First-principles data

At the r2SCAN+rVV10 level, orthorhombic SnPb₂SrCl₈ (#47) shows a nearest neighbours (Sn–Cl) of 2.98 Å, a nearest neighbours (Pb–Cl) of 3.00 Å and a nearest neighbours (Sr–Cl) of 3.00 Å.

At the DFT (r2SCAN) level, tetragonal Pt₆La₂GeB (#107) shows a nearest neighbours (Pt–B) of 2.13 Å, a nearest neighbours (Pt–Ge) of 2.35 Å and a nearest neighbours (La–Pt) of 2.97 Å.

At the DFT (r2SCAN) level, tetragonal InPt₂Y₅ (#140) shows a nearest neighbours (Y–Pt) of 2.92 Å and a nearest neighbours (Y–In) of 3.33 Å.

At the DFT (r2SCAN) level, monoclinic Al₃AcCaO₇ (#4) shows a nearest neighbours (Al–O) of 1.73 Å, a nearest neighbours (Ca–O) of 2.38 Å and a nearest neighbours (Ac–O) of 2.55 Å.

At the DFT (r2SCAN) level, orthorhombic InYb₂LiGe₂ (#62) shows a nearest neighbours (Li–Ge) of 2.66 Å, a nearest neighbours (In–Ge) of 2.77 Å and a nearest neighbours (Yb–Ge) of 3.03 Å.

According to DFT (r2SCAN), tetragonal Sn₂Y₂Ca (#127) has a nearest neighbours (Sn–Sn) of 2.87 Å, a nearest neighbours (Ca–Sn) of 3.17 Å and a nearest neighbours (Y–Sn) of 3.19 Å.

According to DFT (r2SCAN), ZrVAs (Pnma) has a nearest neighbours (V–As) of 2.54 Å and a nearest neighbours (Zr–As) of 2.73 Å.

At the DFT (r2SCAN) level, monoclinic Be₂LiAsH₂ (#11) shows a nearest neighbours (Be–H) of 1.48 Å, a nearest neighbours (Li–H) of 2.15 Å and a nearest neighbours (Be–As) of 2.26 Å.

According to r2SCAN+rVV10, rhombohedral VZr₃S₈ (#166) has a nearest neighbours (V–S) of 2.43 Å and a nearest neighbours (Zr–S) of 2.54 Å.

At the r2SCAN+U+rVV10 level, rhombohedral MnPbNa₂Br₆ (#146) shows a nearest neighbours (Mn–Br) of 2.67 Å, a nearest neighbours (Na–Br) of 2.86 Å and a nearest neighbours (Pb–Br) of 2.96 Å.

According to DFT (r2SCAN), hexagonal SnNi₆Fe (#187) has a nearest neighbours (Ni–Ni) of 2.43 Å, a nearest neighbours (Fe–Ni) of 2.55 Å and a nearest neighbours (Ni–Sn) of 2.56 Å.

According to DFT (r2SCAN), tetragonal Ga₉MgSc₂ (#123) has a nearest neighbours (Ga–Ga) of 2.88 Å, a nearest neighbours (Sc–Ga) of 2.88 Å and a nearest neighbours (Mg–Ga) of 2.89 Å.

At the DFT (r2SCAN) level, orthorhombic PdSi₂ (#64) shows a nearest neighbours (Si–Si) of 2.40 Å and a nearest neighbours (Pd–Si) of 2.47 Å.

At the DFT (r2SCAN) level, tetragonal Sn₃PdSr (#107) shows a nearest neighbours (Pd–Sn) of 2.61 Å and a nearest neighbours (Sr–Sn) of 3.55 Å.

According to r2SCAN+U, cubic Ti₄Mn₃LaO₁₂ (#204) has a nearest neighbours (Ti–O) of 1.98 Å, a nearest neighbours (Mn–O) of 2.12 Å and a nearest neighbours (La–O) of 2.66 Å.

According to DFT (r2SCAN), TiMoAs2 (P-3m1) has a nearest neighbours (Mo–As) of 2.57 Å and a nearest neighbours (Ti–As) of 2.57 Å.

At the DFT (r2SCAN) level, Li2SrIrF8 (P-1) shows a nearest neighbours (Li–F) of 1.83 Å, a nearest neighbours (Ir–F) of 1.91 Å and a nearest neighbours (Sr–F) of 2.48 Å.

At the DFT (r2SCAN) level, cubic VBa₂H₆ (#225) shows a nearest neighbours (V–H) of 1.84 Å and a nearest neighbours (Ba–H) of 2.87 Å.

At the DFT (r2SCAN) level, trigonal Pd₁₂Sr₂Sb₇ (#147) shows a nearest neighbours (Pd–Sb) of 2.64 Å and a nearest neighbours (Sr–Sb) of 3.38 Å.

At the DFT (r2SCAN) level, Y5NiIn2 (Pbam) shows a nearest neighbours (Y–Ni) of 2.70 Å and a nearest neighbours (Y–In) of 3.17 Å.

At the r2SCAN+rVV10 level, NaAgZrTe3 (P21/m) shows a nearest neighbours (Ag–Te) of 2.74 Å, a nearest neighbours (Zr–Te) of 2.85 Å and a nearest neighbours (Na–Te) of 3.24 Å.

At the r2SCAN+rVV10 level, tetragonal CuLi₂RbSe₂ (#139) shows a nearest neighbours (Cu–Se) of 2.21 Å, a nearest neighbours (Li–Se) of 2.60 Å and a nearest neighbours (Rb–Cu) of 3.26 Å.

At the DFT (r2SCAN) level, triclinic PdGe₁₂Si₁₆P₃ (#1) shows a nearest neighbours (Pd–P) of 2.27 Å, a nearest neighbours (Si–P) of 2.27 Å, a nearest neighbours (P–P) of 2.29 Å, a nearest neighbours (Pd–Si) of 2.32 Å, a nearest neighbours (Si–Si) of 2.33 Å and a nearest neighbours (Ge–P) of 2.34 Å.

According to DFT (r2SCAN), half-Heusler MgCuBi (F-43m) has a nearest neighbours (Cu–Bi) of 2.75 Å and a nearest neighbours (Mg–Cu) of 2.75 Å.